Calculated properties

[r2SCAN with HSE06 band edges] monoclinic double perovskite Sr2CaMoO6, H interstitial (H_i) (remark: further charges may be stable): number of singly occupied orbitals in the +1 charge state = 0.00, number of singly occupied orbitals in the 0 charge state = 1
[r2SCAN with HSE06 band edges] MgSiAsP [I212121], Li on Mg's site: number of singly occupied orbitals in the 0 charge state = 1, number of singly occupied orbitals in the -1 charge state = 0.00
[r2SCAN with HSE06 band edges] AgMgVO4 [Pnma, No. 62], N-for-O substitution (N_O), site 8d at 0.11 0.55 0.68: number of singly occupied orbitals in the +1 charge state = 2, number of singly occupied orbitals in the 0 charge state = 1, number of singly occupied orbitals in the -1 charge state = 0.00
[r2SCAN with HSE06 band edges] defect chalcopyrite HgAl2Se4 [I-4, No. 82], interstitial Se (Se_i): number of singly occupied orbitals in the +2 charge state = 0.00, number of singly occupied orbitals in the +1 charge state = 1, number of singly occupied orbitals in the 0 charge state = 0.00
[r2SCAN+rVV10 with HSE06 band edges] CdZn3Te4 [P-43m], interstitial Te: number of singly occupied orbitals in the +2 charge state = 0.00, number of singly occupied orbitals in the +1 charge state = 1, number of singly occupied orbitals in the 0 charge state = 0.00
[r2SCAN with HSE06 band edges] Li7NbO6 [R3], V on Li's site, site 9b at 0.01 0.39 0.46 (remark: The perfect crystal gains by a distortion that a defect or a carrier set off in another calculation, so it is probably unstable at 0 K, and these numbers are for the undistorted form): number of singly occupied orbitals in the +4 charge state = 0.00, number of singly occupied orbitals in the +3 charge state = 1, number of singly occupied orbitals in the +2 charge state = 2, number of singly occupied orbitals in the 0 charge state = 2, number of singly occupied orbitals in the -1 charge state = 3
[r2SCAN with HSE06 band edges] columbite-type ZnV2O6, Si-for-vanadium substitution (Si_V) (remark: further charges may be stable): number of singly occupied orbitals in the 0 charge state = 1, number of singly occupied orbitals in the -1 charge state = 0.00
[r2SCAN+rVV10 with HSE06 band edges] sulvanite-type Cu3TaTe4, antisite Cu on the Ta sublattice (Cu_Ta): number of singly occupied orbitals in the +1 charge state = 1, number of singly occupied orbitals in the -2 charge state = 2
[r2SCAN with HSE06 band edges] KCu4AsS4 [P21], Ge on As's site (remark: further charges may be stable): number of singly occupied orbitals in the 0 charge state = 1, number of singly occupied orbitals in the -1 charge state = 0.00
[r2SCAN with HSE06 band edges] NdPS [Pnma, No. 62], P vacancy (V_P): number of singly occupied orbitals in the +2 charge state = 1, number of singly occupied orbitals in the +1 charge state = 0.00, number of singly occupied orbitals in the 0 charge state = 1, number of singly occupied orbitals in the -1 charge state = 0.00
[r2SCAN with HSE06 band edges] MgGeTeO6 [P-31c, No. 163], Li-for-Mg substitution (Li_Mg) (remark: further charges may be stable): number of singly occupied orbitals in the 0 charge state = 1, number of singly occupied orbitals in the -1 charge state = 0.00
[r2SCAN with HSE06 band edges] La2W2O9 [P-1, No. 2], N-for-O substitution (N_O), site 2i at 0.49 0.15 0.72 (remark: further charges may be stable): number of singly occupied orbitals in the +3 charge state = 0.00, number of singly occupied orbitals in the +2 charge state = 1, number of singly occupied orbitals in the +1 charge state = 0.00, number of singly occupied orbitals in the -1 charge state = 0.00
[r2SCAN+rVV10 with HSE06 band edges] Sc2GeSe4 [Fd-3m, No. 227], Ga-for-Ge substitution (Ga_Ge): number of singly occupied orbitals in the +1 charge state = 0.00, number of singly occupied orbitals in the 0 charge state = 1
[r2SCAN with HSE06 band edges] Ba2SrSeO6 [Fm-3m, No. 225], Li-for-Sr substitution (Li_Sr): number of singly occupied orbitals in the +1 charge state = 0.00, number of singly occupied orbitals in the 0 charge state = 1, number of singly occupied orbitals in the -1 charge state = 0.00
[r2SCAN with HSE06 band edges] MgGe2O5 [P-1, No. 2], antisite Mg on the Ge sublattice (Mg_Ge), site 1b at 0 0 0.5: number of singly occupied orbitals in the +1 charge state = 1, number of singly occupied orbitals in the 0 charge state = 0.00, number of singly occupied orbitals in the -1 charge state = 1, number of singly occupied orbitals in the -2 charge state = 0.00
[r2SCAN with HSE06 band edges] YF3 [P63/m], S on F's site (remark: further charges may be stable): number of singly occupied orbitals in the +3 charge state = 0.00, number of singly occupied orbitals in the +2 charge state = 1, number of singly occupied orbitals in the +1 charge state = 2, number of singly occupied orbitals in the 0 charge state = 1, number of singly occupied orbitals in the -1 charge state = 0.00
[r2SCAN with HSE06 band edges] Mg2GeSe4 [Pnma], Se on Ge's site (remark: further charges may be stable): number of singly occupied orbitals in the +1 charge state = 1, number of singly occupied orbitals in the 0 charge state = 0.00, number of singly occupied orbitals in the -1 charge state = 1, number of singly occupied orbitals in the -2 charge state = 0.00
[r2SCAN with HSE06 band edges] V2Te2O9 [P21/c, No. 14], interstitial O (O_i) (remark: further charges may be stable): number of singly occupied orbitals in the +4 charge state = 0.00, number of singly occupied orbitals in the +2 charge state = 2, number of singly occupied orbitals in the 0 charge state = 0.00, number of singly occupied orbitals in the -2 charge state = 0.00
[r2SCAN with HSE06 band edges] Li4UO5 [I4/m], S on O's site, site 8h at 0.09 0.71 0: number of singly occupied orbitals in the +3 charge state = 1, number of singly occupied orbitals in the +2 charge state = 0.00, number of singly occupied orbitals in the +1 charge state = 1, number of singly occupied orbitals in the 0 charge state = 0.00
[r2SCAN with HSE06 band edges] half-Heusler NbRuSb, Nb vacancy (V_Nb): number of singly occupied orbitals in the +1 charge state = 0.00, number of singly occupied orbitals in the -2 charge state = 3, number of singly occupied orbitals in the -3 charge state = 2
[r2SCAN with HSE06 band edges] AgCuHgGeS4 [I-4, No. 82], S vacancy (V_S) (remark: further charges may be stable): number of singly occupied orbitals in the 0 charge state = 0.00, number of singly occupied orbitals in the -1 charge state = 1
[r2SCAN+rVV10 with HSE06 band edges] zinc-blende InP, Zn interstitial (Zn_i) (remark: further charges may be stable): number of singly occupied orbitals in the +2 charge state = 0.00, number of singly occupied orbitals in the +1 charge state = 1
[r2SCAN with HSE06 band edges] ordered Mg0.75Hg0.25O [Cmmm, No. 65], Mg vacancy (V_Mg), site 4f at 0.25 0.25 0.5 (remark: further charges may be stable): number of singly occupied orbitals in the -1 charge state = 1, number of singly occupied orbitals in the -2 charge state = 0.00
[r2SCAN with HSE06 band edges] β-Li3TaO4 [C2/c, No. 15], F-for-O substitution (F_O), site 8f at 0.2 0.12 0.37 (remark: further charges may be stable): number of singly occupied orbitals in the +1 charge state = 0.00, number of singly occupied orbitals in the 0 charge state = 1, number of singly occupied orbitals in the -1 charge state = 0.00